Calculated properties

formula & symmetry & functional & result \\
\hline
CsIn3Br6 & Pnnm, orthorhombic & HSE06 & computed least direct gap 2.53 eV \\
Zn2P2O7 & C2/c, monoclinic & HSE06 & computed least direct gap 5.95 eV \\
KBiO(SO4) & I-4, tetragonal & HSE06 & computed least direct gap 3.59 eV; computed band gap with spin-orbit coupling 3.34 eV \\
Ru4PoTe7 & R3 & HSE06 & computed least direct gap 0.90 eV; computed band gap with spin-orbit coupling 0.54 eV \\